Simulation summary

We ran DFT-r2SCAN on N on Ge's site next to N on Ge's site in diamond-cubic Ge (Fd-3m) (at the measured lattice, charge 0, atom: Ge with 1 N at 1.94 Å and 3 Ge at 2.46 to 2.52 Å, 1.9 Å from the defect) and found that its net Bader charge on Ge in the ground state is 0.51 e and its defect-induced change in the Bader charge on germanium is 0.51 e. When F at the O position in rutile GeO2 (charge state +1) is calculated with DFT-r2SCAN, the mean QTAIM charge q(Ge) of 2 atoms 2.0 Å from the centre of the defect is 2.59 e, the Bader charge of one Ge atom 2.1 Å from the defect center is 2.58 e, the Bader charge of one O atom 2.4 Å from the defect center is -1.27 e, the mean QTAIM charge q(O) of 4 atoms 2.6 Å from the centre of the defect is -1.28 e, the mean QTAIM charge q(O) of 4 atoms 2.7 Å from the centre of the defect is -1.28 e and the mean QTAIM charge q(O) of 2 atoms 2.9 Å from the centre of the defect is -1.28 e. When a native Si interstitial in zinc-blende SiGe (F-43m, cubic) (ordered alloy phase, net charge 0) is calculated with DFT-r2SCAN (remark: leaves out electrons in basins with no nucleus), the Bader charge of one Ge atom 4.3 Å from the defect center is -0.34 e, the Bader charge of one Ge atom 4.7 Å from the defect center is -0.33 e and the mean QTAIM charge q(Ge) of 2 atoms 6.4 Å from the centre of the defect is -0.39 e.